Calculated properties

Q: What does r2SCAN+D3(BJ) give for a neutral S vacancy (next to 2 Sn and 1 V) in VSnPtS6 [Cm] (27-atom cell)?
A: The D(E) averaged from about 0.4 eV below to about 0.4 eV above E$_{F}$ is 0.207 states/eV per atom, the spin polarization near the Fermi level is 78.32 %, the net spin magnetisation per cell is 5 μB and the maximum atom-resolved spin moment is 1.776 μB.

Task: estimate the PBEsol result for Ir$_{2}$ZrCa [P4/mmm].
Answer: lowest optical phonon frequency at Γ (imaginary shown as negative) 88.51 1/cm

Q: What does r2SCAN give for a (110)-oriented AlZnIr$_{2}$ surface [Fm$\bar{3}$m] (slab thickness = 6.3 Å)?
A: The work function is 5.0 eV.

Q: What does HSE06 give for the (100) surface of FePd8 [I4/mmm] (8.2 Å film)?
A: The D(E) averaged from about 0.2 eV below to about 0.2 eV above E$_{F}$ is 0.389 states/eV per atom, the spin polarization near the Fermi level is -43.64 % and the maximum atom-resolved spin moment is 3.876 μB.

Task: estimate the HSE06 result for the (110) surface of Pd8In [I4/mmm] (5.9 Å film).
Answer: calculated energy band gap 0.0 eV

Task: estimate the r2SCAN result for a zirconium-for-strontium substitution (Zr$_{Sr}$) in tetragonal TiSrO$_{3}$ [I4/mcm] (1/8 substitution).
Answer: lattice parameter along the a axis 5.460 Å, cell parameter along the c axis 7.880 Å, ⟨d⟩ from the doped site to its 12 NNs 2.594 Å and relative change in volume per atom -1.448 %

Task: estimate the PBEsol result for a (100)-oriented CuPd$_{2}$Zr surface [I4/mmm] (slab thickness = 3.9 Å).
Answer: surface energy σ 2.1 J/m2

Task: estimate the r2SCAN+D3(BJ)-ATM+SOC result for Zr4In2N [I41/amd] (remark: doubtful: it includes the strain energy of another functional's geometry).
Answer: ΔE$_{f}$ -0.9 eV per atom

Task: estimate the HSEsol result for the (010) surface of BaIn2Ga [Amm2] (10.1 Å film) (remark: doubtful: it includes the strain energy of another functional's geometry).
Answer: surface energy σ 0.6 J/m2

Q: What does r2SCAN give for Au substituting for Si in Cu2HgSiS4 [Pmn21] (1 in 4)?
A: The substitution energy E$_{sub}$ is 3.3 eV.

Task: estimate the r2SCAN result for neutral interstitial lithium (Li$_{i}$) in Mo$_{2}$TaSi$_{2}$C$_{5}$ [P3m1] (supercell size: 40 atoms).
Answer: greatest distance moved by any host atom 0.679 Å

Task: estimate the PET-OMat-S (machine-learned potential) result for AlCu$_{2}$Ag [Pmmn].
Answer: B$_{0}$ 119 GPa